dissociation of InCl(OH)₂ into In(OH)₂ and Cl in the gas phase
functional: r2SCAN-D4//ωB97X-D3(BJ)
remark: not checked against measurements
dissociation energy at 0 K: 3.68 eV

gas-phase dissociation BCl3(PMe3) → BCl3 + PMe3
functional: B2GP-PLYP-D3(BJ)//ωB97X-D3(BJ)
remark: not checked against measurements
dissociation energy at 0 K: 1.34 eV

reaction Al(SiCl₃)Cl₂(g) → AlCl₂(g) + SiCl₃(g)
functional: ωB97M-V//ωB97X-D3(BJ)
remark: not checked against measurements
dissociation energy at 0 K: 3.06 eV

dissociation of SnClI into SnI and Cl in the gas phase
functional: CCSD(T)//ωB97X-D3(BJ)
remark: not checked against measurements
dissociation energy at 0 K: 3.78 eV

gas-phase dissociation OiPr → MeCHO + CH3, parent molecule: isopropoxyl radical
functional: ωB97M-V//ωB97X-D3(BJ)
remark: not checked against measurements
dissociation energy at 0 K: 0.29 eV

the gas-phase dissociation SiH2FI → SiHFI + H
functional: B2GP-PLYP-D3(BJ)//ωB97X-D3(BJ)
remark: not checked against measurements
dissociation energy at 0 K: 3.78 eV

the gas-phase dissociation RhF(CO)3 → Rh(CO)3 + F
functional: B2GP-PLYP-D3(BJ)//ωB97X-D3(BJ)
remark: not checked against measurements
dissociation energy at 0 K: 4.19 eV

gas-phase dissociation Fe(C4H6)(CO)2 → Fe(CO)2 + 1,3-C4H6, ligand: butadiene
functional: r2SCAN-D4//ωB97X-D3(BJ)
remark: not checked against measurements; a ground state's spin is unsure
dissociation energy at 0 K: 2.63 eV

the gas-phase dissociation GaMe(O2CH) → Ga(O2CH) + CH3
functional: ωB97M-V//ωB97X-D3(BJ)
remark: not checked against measurements
dissociation energy at 0 K: 1.00 eV

gas-phase dissociation RuMe(CO)2 → RuMe(CO) + CO
functional: r2SCAN-D4//ωB97X-D3(BJ)
remark: not checked against measurements
dissociation energy at 0 K: 1.94 eV

dissociation of FeCl₂(CO)₂ into FeCl(CO)₂ and Cl in the gas phase
functional: ωB97M-V//ωB97X-D3(BJ)
remark: not checked against measurements; a ground state's spin is unsure
dissociation energy at 0 K: 3.48 eV

gas-phase dissociation GeMe3(SiCl3) → GeMe3 + SiCl3
functional: ωB97M-V//ωB97X-D3(BJ)
remark: not checked against measurements
dissociation energy at 0 K: 3.37 eV